Calculated properties

PH2(a) → PH(a) + H(a) on the Mo(110) facet; r2SCAN+rVV10//rev-vdW-DF2 (remark: not checked against measurements); reaction energy for separately adsorbed reactants and products: -1.18 eV
dissociation step *CH2C(O)CHC(C)O → *CH2C(O)CHCO + *C on the (0001) facet of Ru; r2SCAN+rVV10//rev-vdW-DF2 (remark: not checked against measurements); reaction energy for separately adsorbed reactants and products: -0.51 eV